Within PBEsol on rescaled r²SCAN geometries, the Ag-N pair (Ag on Cu's site and interstitial N) in Cu (space group Fm-3m) (108-site supercell, 2.20 Å apart, sharing 4 host neighbours, N beside 5 Cu) (remark: not checked against measurements) is found to have a binding energy of the complex (positive if association is favoured) of -0.435 eV.

Within PBEsol on rescaled r²SCAN geometries, the defect pair of manganese and off-center fluorine, each replacing one aluminum atom, in aluminum (Al) (space group Fm$\bar{3}$m, No. 225) (108-atom host supercell) (remark: the same calculation in r2SCAN missed its lab check on indium's pairs in Cu and Ag; takes r2SCAN's k-mesh correction, which is too large for this functional; may include binding to the vacancy beside F; may not be converged with the k-mesh) is found to have an E$_{b}$ of the most stable configuration found (E$_{b}$ > 0 for attraction) of 0.103 eV.